DFT results

| formula | symmetry | system | theory | remark | result |
|---|---|---|---|---|---|
| FeTe | - | 2D form, on the lattice of FeSe | WC | - | WF 4.42 eV |
| ScNbP2 | Pmc21 | - | MS2 | doubtful: it includes the strain energy of another functional's geometry | formation energy per atom -0.90 eV atom⁻¹ |